DFT results

Compound & Case & Theory & Remark & Base-10 logarithm of the equilibrium fractional coverage of the intact adsorbate at 250 °C, without reactions \\
\hline
bare Ru(0001) & tricarbonyl(trimethylenemethane)ruthenium adsorbed on a full inhibitor layer of 1,3-diisopropylimidazol-2-ylidene (bound by IiPr → C9H15N2* + ½ H2; 1.9 per nm²), 1.57 nm² cell, gas at 10 Pa & transition-state theory on r²SCAN+rVV10 & not checked against measurements; with estimated vibrations & -9.8 \\
a-SiO$_2$ slab with 4.1 surface OH per nm² & H2 adsorbed on a full inhibitor layer of butyl(dimethylamino)dimethylsilane (bound by SiMe2(nBu)(NMe2) + H* → SiC6H15* + C2H7N; 2.1 per nm²), 1.45 nm² slab cell, gas phase at 10 Pa & transition-state theory on r²SCAN+rVV10 & this method missed its lab check on layers' densities and losses; one patch of a glass that a learned potential made; the slab has a lower form & -9.5 \\
clean (100)-oriented TiN surface & bis(ethylcyclopentadienyl)ruthenium adsorbed on a full inhibitor layer of 1,2-ethanedithiol (bound by ethanedithiol → C2H5S2* + ½ H2; 3.4 per nm²), less one molecule per cell,, 1.78 nm² slab cell, gas phase at 10 Pa & transition-state theory on r²SCAN+rVV10 & not checked against measurements; the reference layer relaxed to a lower form; with estimated vibrations & -3.2 \\
a-HfO$_2$ slab with 6.7 surface OH per nm² & octylphosphonic acid adsorbed, 2.39 nm² slab cell, gas phase at 10 Pa & transition-state theory on HSE06-D3(BJ)//r²SCAN+rVV10 & not checked against measurements; one patch of a glass that a learned potential made & 0.0 \\